Calculated properties

LiMg₄Zn₂AlTe₈ (space group I4̄m2, #119); r²SCAN; average volume per atom 31.6 Å^3/atom
LaCeNiCu₂ (space group Cmcm, #63); GGA-PBEsol; formation enthalpy -0.16 eV/atom
Y₂AgGa (space group Fm3̄m, #225), (211) face; r²SCAN; workfunction 3.33 eV
Lu₂PtGe₆ (space group C2/m, #12), (111) face; r²SCAN; surface energy σ 1.09 J/m2